## LaCuPb3 (space group Pm-3m)
r²SCAN results
net magnetic moment μ: 0.00 μ_B/atom

## Na4WMo3O14 (space group C2/c)
r2SCAN+rVV10 results
net magnetic moment μ: 0.00 μ_B/atom

## CaCoSn3 (space group Pm-3m)
r²SCAN results
net magnetic moment μ: 0.16 μ_B/atom

## FeOCl-type ScOCl
HSE06 results
net magnetic moment μ: 0.00 μ_B/atom

## SrAu3Ge (space group I4mm)
r²SCAN results
net magnetic moment μ: 0.00 μ_B/atom

## calcite-type CoCO3
r2SCAN+U results
net magnetic moment μ: 0.00 μ_B/atom

## Li3Ti2O5 (space group C2/m)
PBEsol results
net magnetic moment μ: 0.00 μ_B/atom

## K3Pd2AuH7 (space group P4/mmm)
r2SCAN+rVV10 results
net magnetic moment μ: 0.00 μ_B/atom

## Li5H (space group R-3m)
r²SCAN results
net magnetic moment μ: 0.00 μ_B/atom

## Ag9Au7S8 (space group R-3m)
r²SCAN results
net magnetic moment μ: 0.00 μ_B/atom

## K2IrTlH6 (space group Fm-3m)
r2SCAN+rVV10 results
net magnetic moment μ: 0.00 μ_B/atom

## Cs3Bi2Br9 perovskite
HSE06+D3 results
net magnetic moment μ: 0.00 μ_B/atom

## Pb3TiO6 (space group P4bm)
PBEsol results
net magnetic moment μ: 0.00 μ_B/atom

## Cs2KSbF6 (space group R3)
r²SCAN results
net magnetic moment μ: 0.00 μ_B/atom

## TiPd5Cd2 (space group I4/mmm)
r²SCAN results
net magnetic moment μ: 0.00 μ_B/atom

## Cs2SrTa2O7 (space group P-1)
r²SCAN results
net magnetic moment μ: 0.00 μ_B/atom

## CaAu3Ge (space group P4/nmm)
r²SCAN results
net magnetic moment μ: 0.00 μ_B/atom

## TlBiO2 (space group Pm)
HSE06 results
net magnetic moment μ: 0.00 μ_B/atom

## SbF3 (space group Pnma)
HSE06+D3 results
net magnetic moment μ: 0.00 μ_B/atom

## PdPt3 (space group Pm-3m)
r2SCAN+rVV10 results
net magnetic moment μ: 0.00 μ_B/atom

## CuPt3O4 (space group Pm-3n)
r²SCAN results
remark: the magnetic order is undecided
net magnetic moment μ: 0.02 μ_B/atom

## In3NbTe4 (space group I-43m)
r2SCAN+rVV10 results
net magnetic moment μ: 0.00 μ_B/atom

## HfZr2N3 (space group R-3m)
r²SCAN results
net magnetic moment μ: 0.00 μ_B/atom

## PdSeF (space group P42/mmc)
r2SCAN+rVV10 results
net magnetic moment μ: 0.00 μ_B/atom